Simulation summary

Formula  System  Method  Remark  Result
a-Si3N4 slab terminated by NH2 (4.3 nm⁻²) and NH (4.3 nm⁻²)  reaction Ru(tmm)(CO)3 → Ru(tmm)(CO)2* + CO (Ru(tmm)(CO)3 = tricarbonyl(trimethylenemethane)ruthenium) at a full inhibitor layer of CF3COOH (bound by CF3COOH + NH2* → C2O2F3* + NH3; 3.4 per nm²), cell footprint 1.16 nm², gas pressure set to 10 Pa  transition-state theory on optB88-vdW//r2SCAN+rVV10  not checked against measurements; its edge-sharing tetrahedra may be unusually reactive; one patch of a glass that a learned potential made; the slab has a lower form; with estimated vibrations  base-10 logarithm of the per-site net rate in s⁻¹ at 150 °C, assuming no competing reactions -18.3; base-10 logarithm of the per-site net rate in s⁻¹ at 250 °C, assuming no competing reactions -14.8; base-10 logarithm of the per-site net rate in s⁻¹ at 350 °C, assuming no competing reactions -12.5
amorphous SiO2 with 4.1 OH/nm²  reaction [C2F3O2]* + Mo(CO)6 → [C2F3O2]Mo(CO)5* + CO at a full inhibitor layer of CF3COOH (bound by CF3COOH + OH* → C2O2F3* + H2O; 3.4 per nm²), cell footprint 1.45 nm², gas pressure set to 10 Pa  transition-state theory on HSE06-D3(BJ)//r2SCAN+rVV10  not checked against measurements; an unconfirmed saddle; one patch of a glass that a learned potential made; the slab has a lower form; with estimated vibrations  base-10 logarithm of the per-site net rate in s⁻¹ at 150 °C, assuming no competing reactions -12.0; base-10 logarithm of the per-site net rate in s⁻¹ at 250 °C, assuming no competing reactions -9.7; base-10 logarithm of the per-site net rate in s⁻¹ at 350 °C, assuming no competing reactions -8.1
bare Mo(110)  reaction MoCp2H2 → C10H11Mo* + H* (by C-H scission; MoCp2H2 = bis(cyclopentadienyl)dihydridomolybdenum) at a full inhibitor layer of bis(dimethylamino)dimethylsilane (bound by SiMe2(NMe2)2 → SiC6H17N2* + ½ H2; 2.0 per nm²), 1.54 nm² cell, gas at 10 Pa  transition-state theory on optB88-vdW//r2SCAN+rVV10  not checked against measurements; from a constrained structure, not a true saddle; the inhibitors move aside, over an unknown barrier; the top may be a constrained point on the way into the layer; with estimated vibrations  base-10 logarithm of the per-site net rate in s⁻¹ at 150 °C, assuming no competing reactions -9.8; base-10 logarithm of the per-site net rate in s⁻¹ at 250 °C, assuming no competing reactions -8.1; base-10 logarithm of the per-site net rate in s⁻¹ at 350 °C, assuming no competing reactions -6.9
TiN(111), with a full layer of O in the places of the next N, and H on one O in three  reaction O-H* + MoCl5 → O-MoCl4* + HCl at a full inhibitor layer of trimethoxy(propyl)silane (bound by Si(nPr)(OMe)3 + H* → SiC5H13O2* + CH4O; 1.8 per nm²), less one molecule per cell,, 1.62 nm² cell, gas at 10 Pa  transition-state theory on optB88-vdW//r2SCAN+rVV10  not checked against measurements; each molecule is taken to wait as the bound ion; the adsorbed precursor is ionized, so this holds only at about one per cell; with estimated vibrations  base-10 logarithm of the per-site net rate in s⁻¹ at 250 °C, assuming no competing reactions 2.8; base-10 logarithm of the per-site net rate in s⁻¹ at 400 °C, assuming no competing reactions 4.1; base-10 logarithm of the per-site net rate in s⁻¹ at 550 °C, assuming no competing reactions 4.0
clean Cu(111)  reaction SiMe3(NEt2) → SiMe3* + NEt2* (SiMe3(NEt2) = (diethylamino)trimethylsilane), cell footprint 0.88 nm², gas pressure set to 10 Pa  transition-state theory on optB88-vdW//r2SCAN+rVV10  r2SCAN+rVV10 missed its lab check on sticking probabilities; crowded by its periodic images; the product can fall back, so it assumes a further step that takes 1 s; with estimated vibrations  base-10 logarithm of the per-site net rate in s⁻¹ at 150 °C, assuming no competing reactions -14.8; base-10 logarithm of the per-site net rate in s⁻¹ at 250 °C, assuming no competing reactions -12.1; base-10 logarithm of the per-site net rate in s⁻¹ at 350 °C, assuming no competing reactions -11.2; base-10 logarithm of the per-site net rate in s⁻¹ at 450 °C, assuming no competing reactions -11.5
amorphous HfO2 with 6.7 OH/nm²  reaction O-H* + Hf(NMe2)4 → O-Hf(NMe2)3* + HNMe2 (Hf(NMe2)4 = tetrakis(dimethylamido)hafnium) at a full inhibitor layer of trimethoxy(propyl)silane (bound by Si(nPr)(OMe)3 + H* → SiC5H13O2* + CH4O; 2.5 per nm²), less one molecule per cell,, cell footprint 1.19 nm², gas pressure set to 10 Pa  transition-state theory on HSE06-D3(BJ)//r2SCAN+rVV10  not checked against measurements; from a constrained structure, not a true saddle; one patch of a glass that a learned potential made; the top may be a constrained point on the way into the layer; with estimated vibrations  base-10 logarithm of the per-site net rate in s⁻¹ at 150 °C, assuming no competing reactions -7.3; base-10 logarithm of the per-site net rate in s⁻¹ at 250 °C, assuming no competing reactions -7.4; base-10 logarithm of the per-site net rate in s⁻¹ at 350 °C, assuming no competing reactions -7.4
clean Ru(0001)  reaction Ru(tmm)(CO)3 → Ru(tmm)(CO)3* (between the inhibitors; Ru(tmm)(CO)3 = tricarbonyl(trimethylenemethane)ruthenium) at a full inhibitor layer of acetylacetone (enol) (bound by Hacac → C5H7O2* + ½ H2; 2.5 per nm²), less one molecule per cell,, cell footprint 1.57 nm², gas pressure set to 10 Pa  transition-state theory on rev-vdW-DF2//r2SCAN+rVV10  not checked against measurements; from a constrained structure, not a true saddle; the top may be a constrained point on the way into the layer; with estimated vibrations  base-10 logarithm of the per-site net rate in s⁻¹ at 150 °C, assuming no competing reactions 3.0; base-10 logarithm of the per-site net rate in s⁻¹ at 250 °C, assuming no competing reactions 2.3; base-10 logarithm of the per-site net rate in s⁻¹ at 350 °C, assuming no competing reactions 1.8
amorphous Al2O3 with 7.2 OH/nm²  reaction Mo(CO)6 → Mo(CO)5* + CO at a full inhibitor layer of methanesulfonic acid (bound by MeSO3H + OH* → CH3SO3* + H2O; 3.6 per nm²), less one molecule per cell,, cell footprint 1.11 nm², gas pressure set to 10 Pa  transition-state theory on optB88-vdW//r2SCAN+rVV10  not checked against measurements; from a constrained structure, not a true saddle; one patch of a glass that a learned potential made; the slab has a lower form; with estimated vibrations  base-10 logarithm of the per-site net rate in s⁻¹ at 150 °C, assuming no competing reactions -11.6; base-10 logarithm of the per-site net rate in s⁻¹ at 250 °C, assuming no competing reactions -9.3; base-10 logarithm of the per-site net rate in s⁻¹ at 350 °C, assuming no competing reactions -7.7
amorphous Ta2O5 with 4.7 OH/nm²  reaction Ru(acac)2(CO)2 → Ru(acac)(CO)2* + acac* (Ru(acac)2(CO)2 = bis(acetylacetonato)dicarbonylruthenium), cell footprint 1.27 nm², gas pressure set to 10 Pa  transition-state theory on rev-vdW-DF2//r2SCAN+rVV10  this method missed its lab check on sticking probabilities; crowded by its periodic images; from a constrained structure, not a true saddle; one patch of a glass that a learned potential made; the product can fall back, so it assumes a further step that takes 1 s; the slab has a lower form; with estimated vibrations  base-10 logarithm of the per-site net rate in s⁻¹ at 150 °C, assuming no competing reactions -16.2; base-10 logarithm of the per-site net rate in s⁻¹ at 250 °C, assuming no competing reactions -16.3; base-10 logarithm of the per-site net rate in s⁻¹ at 350 °C, assuming no competing reactions -16.4; base-10 logarithm of the per-site net rate in s⁻¹ at 450 °C, assuming no competing reactions -16.5
OH-terminated a-WO3 (4.1 OH/nm²) as a model for tungsten native oxide  reaction Ru(EtCp)(NC4H4) → RuC11H13N(H)* (in which the surface's O-H bond parts, with what it took from the surface in brackets; Ru(EtCp)(NC4H4) = (ethylcyclopentadienyl)(pyrrolyl)ruthenium), cell footprint 1.46 nm², gas pressure set to 10 Pa  transition-state theory on r2SCAN+rVV10  this method missed its lab check on sticking probabilities; no saddle was found; one patch of a glass that a learned potential made; the product can fall back, so it assumes a further step that takes 1 s  base-10 logarithm of the per-site net rate in s⁻¹ at 150 °C, assuming no competing reactions 2.7; base-10 logarithm of the per-site net rate in s⁻¹ at 250 °C, assuming no competing reactions -0.6; base-10 logarithm of the per-site net rate in s⁻¹ at 350 °C, assuming no competing reactions -2.8; base-10 logarithm of the per-site net rate in s⁻¹ at 450 °C, assuming no competing reactions -4.4
bare W(110)  reaction MoOCl4 → MoOCl3* + Cl* at a full inhibitor layer of 3-hexyne (bound by hexyne → C6H9* + ½ H2; 3.4 per nm²), less one molecule per cell,, 1.48 nm² cell, gas at 10 Pa  transition-state theory on rev-vdW-DF2//r2SCAN+rVV10  not checked against measurements; from a constrained structure, not a true saddle; its electronic state is in doubt; with estimated vibrations  base-10 logarithm of the per-site net rate in s⁻¹ at 250 °C, assuming no competing reactions 4.2; base-10 logarithm of the per-site net rate in s⁻¹ at 400 °C, assuming no competing reactions 4.1; base-10 logarithm of the per-site net rate in s⁻¹ at 550 °C, assuming no competing reactions 4.1
amorphous TiO2 with 4.1 OH per nm²  reaction C2H5O* → C2H4 + O* + H* at a full inhibitor layer of ethanol (bound by EtOH + OH* → C2H5O* + H2O; 4.1 per nm²), 1.46 nm² cell  transition-state theory on ωB97M-V//r2SCAN+rVV10  r2SCAN+rVV10 missed its lab check on layers' densities and losses; one patch of a glass that a learned potential made; the loss may only thin the layer  base-10 logarithm of the per-site net rate in s⁻¹ at 150 °C, assuming no competing reactions -7.0; base-10 logarithm of the per-site net rate in s⁻¹ at 250 °C, assuming no competing reactions -3.3; base-10 logarithm of the per-site net rate in s⁻¹ at 350 °C, assuming no competing reactions -0.8; base-10 logarithm of the per-site net rate in s⁻¹ at 450 °C, assuming no competing reactions 1.0
amorphous MoO3 with 4.1 × 10¹⁴ OH/cm² (model of Mo native oxide)  reaction O-[C3H9Si]* + Hf(NMe2)4 → O-Hf(NMe2)3* + [C3H9Si]NMe2 (Hf(NMe2)4 = tetrakis(dimethylamido)hafnium) at a full inhibitor layer of (dimethylamino)trimethylsilane (bound by SiMe3(NMe2) + H* → SiC3H9* + C2H7N; 2.7 per nm²), less one molecule per cell,, cell footprint 1.46 nm², gas pressure set to 10 Pa  transition-state theory on HSE06-D3(BJ)//r2SCAN+rVV10  not checked against measurements; a structure isn't fully relaxed; from a constrained structure, not a true saddle; its electronic state is in doubt; may be too low, as electrons probably enter the slab's coarsely sampled conduction band; one patch of a glass that a learned potential made; with estimated vibrations  base-10 logarithm of the per-site net rate in s⁻¹ at 150 °C, assuming no competing reactions -24.6; base-10 logarithm of the per-site net rate in s⁻¹ at 250 °C, assuming no competing reactions -20.6; base-10 logarithm of the per-site net rate in s⁻¹ at 350 °C, assuming no competing reactions -17.8